{"formula": "thermal ALD of Ir on Ir(100) from Ir(acac)(CO)2, then NH3", "case": "doses: 10 Pa for 2 s then 100 Pa for 10 s, with 5 s purges, acac: acetylacetonate", "xc": "a mean-field microkinetic model on optB88-vdW//rev-vdW-DF2 (worse than guessing on published processes)", "remark": "this model missed its lab check; the model has no sink for the precursor's carbon, so any that stays limits growth; saturation is unsure, as dense layers rebuild the surface; no growth of Ir, with solid C favoured; that may be false, as this functional puts deposition too far uphill", "net Ir deposition per ALD cycle at 100 °C [atoms/nm²]": 0.00, "net Ir deposition per ALD cycle at 200 °C [atoms/nm²]": 0.0078}